DFT results

Br-doped 2H-WSe2 (P63/mmc, 6.25% of Se sites substituted, 2.0×10²¹ cm⁻³), bulk layered crystal, periodic array of neutral dopants, at the undoped r2SCAN+rVV10 lattice, no spin-orbit coupling
functional: r²SCAN on r²SCAN+rVV10 geometries
remark: the same calculation in HSE06 missed its lab check; the sampled k-points may miss some valleys
optical effective mass (undoped host with as many electrons in jellium): 0.633 m_e
unscreened plasma energy (undoped host with as many electrons in jellium): 2.10 eV

TiSi (Pnma), interstitial germanium diffusion, axes b < c < a
functional: r2SCAN meta-GGA
Bader charge of Ge (at the transition state): -1.06 e
magnetic moment of Ge (at the transition state): 0 μB
relaxation volume (at the transition state): 25.9 Å³
shortest Ge-Ti distance (at the transition state): 2.23 Å
shortest Ge-Si distance (at the transition state): 2.28 Å

reaction Al(acac)Cl* → Al(acac)* + Cl* on Al-terminated NiAl(100), acac: acetylacetonate
functional: harmonic transition-state theory on r²SCAN+rVV10//rev-vdW-DF2
remark: the same calculation in rev-vdW-DF2 missed its lab check on barriers; an earlier saddle may be higher
log10 of the forward rate constant in s⁻¹ (200 °C): 4.3
log10 of the forward rate constant in s⁻¹ (300 °C): 5.9
log10 of the forward rate constant in s⁻¹ (400 °C): 6.9
log10 of the backward rate constant in s⁻¹ (300 °C, per site at unit coverages): 10.5

W (Im-3m), ordered alloy with Ni substituting for 1 of 16 W atoms, neutral W15Ni cell of symmetry Pm-3m, in tension along [100], other stresses relaxed
functional: r2SCAN meta-GGA
transverse strain (perpendicular to the load and to [010], at 1% tensile strain): -0.3 %
transverse strain (perpendicular to the load and to [010], at 2.5% tensile strain): -0.7 %
transverse strain (perpendicular to the load and to [010], at 5% tensile strain): -1.5 %
transverse strain (perpendicular to the load and to [010], at 7.5% tensile strain): -2.2 %
transverse strain (perpendicular to the load and to [010], at 10% tensile strain): -3.0 %
transverse strain (perpendicular to the load and to [010], at 12.5% tensile strain): -3.9 %

ZrB2 (P6/mmm), Rh on B's site
functional: r2SCAN meta-GGA
Bader charge of Rh: -1.41 e
magnetic moment of Rh: 0 μB
relaxation volume: 15.5 Å³
shortest Rh-B distance: 2.03 Å
shortest Rh-Zr distance: 2.63 Å

(111) surface of silicon with every outermost atom terminated by a single hydrogen atom, etch step (*Si)3SiH + Br(g) → (*Si)3Si• + HBr(g) (Br• taking H), 1.15 nm² cell
functional: RPBE//r²SCAN+rVV10
remark: r2SCAN+rVV10 missed its lab check on barriers; a barrierless path may exist; semilocal DFT tends to lower or remove radicals' barriers; the saddle may be that of another motion
activation barrier (from the start of the path): 0.01 eV

uncoated TiN(100) substrate, ordered monolayer of the alcohol C4H10O (R-OH → RO* + ½ H2, R = butyl)
functional: BEEF-vdW on rev-vdW-DF2 geometries
remark: not checked against measurements; a small difference, which magnifies errors
reaction energy per added molecule (on going from 3.20 to 3.74 per nm², negative if favourable): -1.2 eV
reaction energy per added molecule (on going from 3.74 to 4.48 per nm², negative if favourable): -1.4 eV

α-quartz SiO2, F_O-C_O, net spin 0 μB at charge +3 and 1 μB at charge +2
functional: DD-r²SCAN
remark: one charge is never the lowest (negative U); the pair isn't bound at some charges; an unsure charge correction; such values missed their lab check
vertical emission energy if radiative (electron capture at charge +3): 6.20 eV
vertical photoionization energy (electron release from charge +2): 9.62 eV
vertical emission energy if radiative (hole capture at charge +2): 0.96 eV
vertical photoionization energy (hole release from charge +3): 4.38 eV